Calculated properties

## Na2MgSiSe4 in I-42m, #121
vdW-DF2 results
remark: without LO-TO splitting
top optical phonon: 388 cm-1

## Cu2HgSiSTe2Se in Cm
HISS results
calculated band gap: 1.34 eV

## K2NaRhI4Br2 in C2/m, #12
DFT (PBEsol) results
remark: without LO-TO splitting
top optical phonon: 247 cm-1

## TiSiO4 in I-4, #82
mBEEF results
energy of formation: -3.20 eV/atom

## LiInTe2 in P-3m1, #164
r2SCAN meta-GGA results
hole mass (harmonic mean over directions): 0.370 m_e

## Cd2AuZn3 in R-3m, #166
MACE-MPA-0 (machine-learned potential) results
elastic constant C44: 28.71 GPa
Poisson's ratio (Hill average): 0.360
longitudinal speed of sound in a polycrystal: 3.259 km/s
transverse speed of sound in a polycrystal: 1.525 km/s
elastic Debye temperature: 196.8 K

## ZnAl2SnO6 in P-3m1, #164, +2.4% biaxial strain in the (0001) plane, other dimensions held
PBE0 results
calculated band gap: 1.12 eV

## Ba2CuO3 in Immm, #71, +0.75% biaxial strain in the (001) plane
r2SCAN meta-GGA results
density of states within about 0.2 eV of the Fermi level: 0.114 states/eV per atom
energy relative to the unstrained cell: 0.903 meV/atom
mean in-plane stress, positive in tension: 1.111 GPa